Simulation summary

Crystal, Symmetry, Case, Functional, Remark, Result
ScHf2Si2(100) surface, P4/mbm, 3.5 Å thick film, MACE-MPA-0 (machine-learned potential), -, γ_surf 2.08 J/m^2
ZrCu4Al, F-43m, -, PET-OMat-S (machine-learned potential), -, Hill-averaged shear modulus G_H 30.89 GPa; Hill Young's modulus E_H 85.87 GPa; C11 145.9 GPa; C12 121.8 GPa; C44 56.81 GPa; Poisson's ratio ν_H in the Hill approximation 0.390
Zn2GeO4, I41/amd, "Sn substituting for Ge, 1 in 4", r²SCAN, -, theoretical energy gap between occupied and unoccupied states 1.769 eV
Cd2HgS3, Imm2, -, PBEsol, -, strong-absorption edge at α = 10 × 10⁴ cm⁻¹ 2.173 eV; reflectance at 589 nm 24.52 %; 589 nm refractive index 2.888; k at 589 nm 0.434; 193 nm refractive index 2.020; k at 193 nm 1.528
half-Heusler YbPtSb(110) surface, -, 9.2 Å thick film, PBEsol, -, vacuum work function 3.63 eV
Ca6Pd2Ge(10-10) surface, P-62m, 6.7 Å thick film, HSE06, -, theoretical bandgap energy 0.00 eV
Pd3Tl2Se2, R-3m, "Te replacing Se, 1/8 substitution", HSE06, -, electronic DOS in a window of about ±0.4 eV centered on the Fermi energy 0.403 states/eV per atom
KLaS2(11-20) surface, R-3m, 4.2 Å thick film, r²SCAN, -, ionization potential (IP) 4.95 eV
SnGe2Te6, C2/c, -, PET-OMat-S (machine-learned potential), -, V/N 33.7 A^3/atom
ScVB4, P6/mmm, "(11-20) surface, 9.1 Å film", r²SCAN, -, nearest-neighbor distance averaged over all atoms 1.951 Å; film thickness t from the outermost nuclear positions 7.943 Å; minimum nearest-neighbour distance 1.699 Å
GaAl2As2Sb, Imm2, "neutral As vacancy, 30 atoms per supercell, pure elements as reference", r2SCAN+D3(BJ)-ATM, -, E_f 4.29 eV
Mg4CdBeS3Te3, Cm, -, WC, -, alloy formation enthalpy from the Cm parent compounds Cd5BeS3Te3 and Mg5BeS3Te3 12.15 meV/atom
TiRu3Al2, P-3m1, -, MS0, -, electronic DOS in a window of about ±0.2 eV centered on the Fermi energy 0.566 states/eV per atom
Ir18FeSn17, R3m, -, PBEsol, -, lattice parameter a 11.88 Å; lattice parameter c 16.77 Å
ScNbB3, Cmcm, "neutral B interstitial, 50-atom cell, from the pure elements", HSE06, doubtful: it includes the strain energy of another functional's geometry, E_f 2.33 eV
Pd12CuSb3, P4/mmm, "neutral Pd vacancy (site 5 of 5), 32 atoms per supercell, pure elements as reference", PET-OMAD-S (machine-learned potential), -, E_f 0.86 eV
In4AlPAs4, I-4m2, -, PBEsol, -, V/N 26.4 A^3/atom
Ba2SrAu6, P6/mmm, -, PET-OMAD-S (machine-learned potential), without LO-TO splitting, highest optical phonon frequency at Γ 132 cm^-1
Zn3GaO4, I-42m, "neutral Zn-on-Ga antisite, 32 atoms per supercell", r2SCAN+D4, -, electronic DOS in a window of about ±0.4 eV centered on the Fermi energy 0.085 states/eV per atom
SrAuBi(11-20) surface, P6_3mc, 7.2 Å thick film, HSEsol+SOC, "doubtful: the k-points may have missed a band edge, or a crossing of bands", theoretical smallest valence-to-conduction band gap at the same k-point 0.381 eV
HgInAsSe, R3m, "Cd replacing In, 1/7 substitution", HSE06, -, theoretical energy gap between occupied and unoccupied states 0.000 eV
Sr2Ag6Sn, -, "slab cut parallel to the (10-10) plane, slab thickness of about 10 Å, surface indexed in the ordered cell", vdW-DF-cx, -, theoretical bandgap energy 0.00 eV
BaZnTe2O7, Ama2, "Sb replacing Te (6-fold site), 1/8 substitution", r2SCAN+D3(BJ), "doubtful: the moment doesn't fit the electron count, so bands are partly filled on this k-mesh", M_tot per cell 0.553 μ_B; largest local spin magnetic moment μ_spin 0.128 μ_B
Cd5ZnSTe5, P3m1, "Cu replacing Cd (site 4 of 5), 1/15 substitution", r²SCAN, "doubtful: the moment doesn't fit the electron count, so bands are partly filled on this k-mesh", theoretical largest E_g near the Fermi energy 0.935 eV; theoretical energy gap between occupied and unoccupied states 0.000 eV